Computed values

Task: estimate the ωB97M-V//ωB97X-D3(BJ) result for the gas-phase dissociation InMe2(vinyl)⁺ → InMe2⁺ + C2H3 (remark: not checked against measurements).
Answer: dissociation energy at 0 K 0.76 eV

Task: estimate the ωB97M-V//ωB97X-D3(BJ) result for the gas-phase dissociation SiH3Br⁺ → SiH2Br⁺ + H (remark: not checked against measurements).
Answer: dissociation energy at 0 K 1.09 eV

Q: What does ωB97M-V//ωB97X-D3(BJ) give for the gas-phase dissociation SiBr3⁻ → SiBr2 + Br⁻ (remark: not checked against measurements)?
A: The dissociation energy at 0 K is 1.97 eV.

Task: estimate the ωB97M-V//ωB97X-D3(BJ) result for the gas-phase dissociation SiH(NHtBu)2⁻ → Si(NHtBu)2 + H⁻ (remark: not checked against measurements).
Answer: dissociation energy at 0 K 1.93 eV

Q: What does ωB97M-V//ωB97X-D3(BJ) give for the gas-phase dissociation SiBrI3⁺ (rearranged) → SiI3 + Br⁺ (remark: not checked against measurements)?
A: The dissociation energy at 0 K is 6.03 eV.

Task: estimate the ωB97M-V//ωB97X-D3(BJ) result for the gas-phase dissociation RhCp(CO)(PF3)⁻ → RhCp(PF3)⁻ + CO (remark: not checked against measurements; far from the other functionals).
Answer: dissociation energy at 0 K 1.17 eV

Task: estimate the ωB97M-V//ωB97X-D3(BJ) result for the gas-phase dissociation TiCl(OMe)3⁺ → TiCl(OMe)2⁺ + OCH3 (remark: not checked against measurements).
Answer: dissociation energy at 0 K 1.95 eV

Task: estimate the ωB97M-V//ωB97X-D3(BJ) result for the gas-phase dissociation YMe2(OH)⁻ → YMe(OH)⁻ + CH3 (remark: not checked against measurements).
Answer: dissociation energy at 0 K 2.55 eV

Q: What does ωB97M-V//ωB97X-D3(BJ) give for the gas-phase dissociation SeO2(OH)2⁻ → SeO(OH)2⁻ (as loosely held pieces) + O (remark: not checked against measurements)?
A: The dissociation energy at 0 K is 2.36 eV.

Q: What does ωB97M-V//ωB97X-D3(BJ) give for the gas-phase dissociation TaOBr⁺ → TaO + Br⁺ (remark: not checked against measurements)?
A: The dissociation energy at 0 K is 7.38 eV.

Task: estimate the ωB97M-V//ωB97X-D3(BJ) result for CH2⁻ loss from CH2CHO⁻ to form HCO in the gas phase (parent molecule: vinoxy radical) (remark: not checked against measurements).
Answer: dissociation energy at 0 K 5.40 eV

Task: estimate the ωB97M-V//ωB97X-D3(BJ) result for the gas-phase dissociation GaMe(OMe)⁺ → GaMe⁺ + OCH3 (remark: not checked against measurements).
Answer: dissociation energy at 0 K 3.45 eV

Task: estimate the ωB97M-V//ωB97X-D3(BJ) result for the gas-phase dissociation SbH2Ph⁻ → SbHPh⁻ + H (remark: not checked against measurements; the ion is at best metastable).
Answer: dissociation energy at 0 K 0.90 eV

Q: What does ωB97M-V//ωB97X-D3(BJ) give for the gas-phase dissociation ZnEt(NiPr2)⁻ → ZnEt⁻ + NiPr2 (remark: not checked against measurements; the ion is at best metastable)?
A: The dissociation energy at 0 K is 1.85 eV.

Q: What does ωB97M-V//ωB97X-D3(BJ) give for the dissociation of VOF2⁻ into VOF⁻ and F in the gas phase (remark: not checked against measurements)?
A: The dissociation energy at 0 K is 6.22 eV.

Q: What does ωB97M-V//ωB97X-D3(BJ) give for the gas-phase dissociation BCl2(OSiMe3)⁺ → BCl2⁺ + OSiMe3 (remark: not checked against measurements)?
A: The dissociation energy at 0 K is 4.05 eV.

Q: What does ωB97M-V//ωB97X-D3(BJ) give for the gas-phase dissociation GeMe(NH2)⁻ → Ge(NH2) + CH3⁻ (remark: not checked against measurements; more diffuse functions might bind the anion more; the ion is at best metastable)?
A: The dissociation energy at 0 K is 2.60 eV.

Q: What does ωB97M-V//ωB97X-D3(BJ) give for the gas-phase dissociation ZnMeI⁻ → ZnMe + I⁻ (remark: not checked against measurements)?
A: The dissociation energy at 0 K is 0.87 eV.

Q: What does ωB97M-V//ωB97X-D3(BJ) give for the reaction SiOBr⁺(g) → SiO⁺(g) + Br(g) (remark: not checked against measurements)?
A: The dissociation energy at 0 K is 3.49 eV.

Task: estimate the ωB97M-V//ωB97X-D3(BJ) result for the gas-phase dissociation HfCl3(OEt)⁻ → HfCl2(OEt)⁻ + Cl (remark: not checked against measurements).
Answer: dissociation energy at 0 K 4.99 eV

Task: estimate the ωB97M-V//ωB97X-D3(BJ) result for the dissociation of TeO2(OH)2⁻ into TeO(OH)2⁻ and O in the gas phase (remark: not checked against measurements; unsure, as CCSD(T) disagrees).
Answer: dissociation energy at 0 K 3.24 eV

Task: estimate the ωB97M-V//ωB97X-D3(BJ) result for the gas-phase dissociation GaMe2(NMe3)⁺ → GaMe(NMe3)⁺ + CH3 (remark: not checked against measurements).
Answer: dissociation energy at 0 K 3.36 eV

Q: What does ωB97M-V//ωB97X-D3(BJ) give for the gas-phase dissociation TiCpF2⁻ → TiF2⁻ + Cp (remark: not checked against measurements; a ground state's spin is unsure)?
A: The dissociation energy at 0 K is 3.64 eV.

Task: estimate the ωB97M-V//ωB97X-D3(BJ) result for the gas-phase dissociation HfCpMe3⁻ → HfMe3 + Cp⁻ (remark: not checked against measurements; the ion is at best metastable).
Answer: dissociation energy at 0 K 2.71 eV